Calculated properties

We ran rVV10 on Sc2SnS4 (space group R-3m) and found that its formation enthalpy is -0.99 eV per atom.

When RbAu3Te2 (space group P-3m1) is calculated with r2SCAN+rVV10, the formation enthalpy is -0.34 eV per atom.